Computed values

crystal, space group, case, method, N(E) within ~0.2 eV of EF [states/eV per atom], spin polarisation of the electronic states near the Fermi level [%], maximum local spin moment [μB], observed
NpCo2, "Fd-3m, No. 227", (001) plane strained biaxially by +2.25%, MS-PBEl, 1.789, 60.84, 2.798, "unstrained NpCo2 (Laves phase, Fd-3m): ordered moment = 0.5 μB (polycrystal, for Np, 5 K, field-induced ferromagnetic state above 25 kOe, neutron diffraction)"